Computed values

Compound  Symmetry  System  Theory  Remark  Result
GaAl2AsSb2  No. 119  (100) face, 8.5 Å thick layer  HISS  -  ionization potential 5.41 eV
MnRh2Ga  No. 225  (110) face, 10.6 Å thick layer  HISS  -  density of states within about 0.2 eV of the Fermi level 0.211 states/eV per atom; spin polarisation near the Fermi level -25.42 %; largest spin moment on one atom 4.474 μB
WMo2S5Te  -  neutral S vacancy defect (Vac_S) (site 5 of 5) in a sheet, 27-atom simulation cell  HSE06 hybrid DFT  -  calculated widest gap near the Fermi level 1.442 eV; calculated gap between filled and empty levels 1.442 eV
MgW4Ir5  No. 123  Ta replacing W (Ta_W) (site 1 of 2), sublattice concentration 1/16  r2SCAN meta-GGA  -  substitution energy -0.67 eV
TaCo4Al5  No. 123  (110) face, 6.0 Å thick layer  mBEEF  -  work function 4.74 eV
Ca3CuN2O  P4/mmm  (110) surface, 12.3 Å film  MACE-MPA-0 (machine-learned potential)  -  surface energy 0.61 J/m2
zircon-type holmium(III) arsenate  -  -  DFT (PBEsol)  -  volume 13.0 Å³/atom
NiRh2Al3  No. 164  -  r2SCAN meta-GGA  -  density of states within about 0.4 eV of the Fermi level 0.512 states/eV per atom
Hf6ZnSn2  No. 189  (10-10) face, 19.8 Å thick layer  r2SCAN meta-GGA  -  work function 4.06 eV
VS2N3Cl2  P-1  P substituting for N (next to 1 S and 1 V), 16.7% P  r2SCAN+D3(BJ)  -  lattice constant a 5.648 Å; lattice constant b 7.842 Å; lattice constant c 7.336 Å; mean distance from the doped site to its 2 nearest neighbours 2.142 Å; change in volume per atom 7.360 %
Zr3InN  Cmcm  neutral In vacancy, 30-atom cell, from the pure elements  HSE06 hybrid DFT  doubtful: it includes the strain energy of another functional's geometry  formation energy 3.05 eV
Ca3HfTi2Ir3Ga3  Imm2  -  r2SCAN meta-GGA  -  hole mass (harmonic mean over directions) 0.792 m_e; shear modulus (Hill average) 51.63 GPa; Young's modulus (Hill average) 137.1 GPa; energy of mixing from CaTiIrGa and CaHfIrGa in the F-43m structure -0.469 meV/atom; Poisson's ratio (Hill average) 0.327; longitudinal speed of sound in a polycrystal 4.568 km/s
Mg2CuInS4  No. 121  (100) face, 14.0 Å thick layer  r2SCAN+D4  -  ionization potential 5.14 eV
NbRuFePt  No. 47  neutral Ru vacancy defect (Vac_Ru), 32-atom simulation cell  r2SCAN+rVV10  -  density of states within about 0.4 eV of the Fermi level 0.579 states/eV per atom; spin polarisation near the Fermi level -48.38 %; net spin moment of the cell 20.22 μB; largest spin moment on one atom 2.934 μB
Y2ZnIn  -  (110)-oriented film, roughly 10 angstroms thick  DFT (PBEsol)  -  calculated band gap 0.00 eV
ordered Cd0.5Zn0.5S0.75Se0.25  No. 38  neutral Se-on-S antisite defect (Se_S) (site 1 of 2), 32-atom simulation cell  HISS  -  calculated widest gap near the Fermi level 2.514 eV; calculated gap between filled and empty levels 2.514 eV